Simulation summary

According to r²SCAN, SrLaCu2O6 (space group P4/mmm) has a cell volume per atom of 11 Å3/atom. According to r²SCAN, AlH6LiMg (space group P21) has a calculated smallest direct gap of 2.46 eV. At the r²SCAN level, Be3O5Si (space group Cmc21) shows a cell volume per atom of 9 Å3/atom. At the r²SCAN level, GdPdSb (space group P63mc) shows a bulk modulus B of 92 GPa. At the r²SCAN level, GdAgF4 (space group I41/amd) shows a cell volume per atom of 15 Å3/atom. At the r²SCAN level, CrKP2Se7 (space group C2) shows a cell volume per atom of 28 Å3/atom. At the r2SCAN linear response, mean field level, FeP2RbZn (space group I-4m2) shows a mean-field Néel temperature T_N from linear-response theory of 1432 K. According to r2SCAN+U, CrRh2VO6 (space group R3) has a largest site-resolved magnetic moment of 2.43 μB, a saturation magnetisation μ_0M_s of 0.57 T and a lowest energy among non-FM spin configurations, referenced to FM of 5 meV per magnetic atom.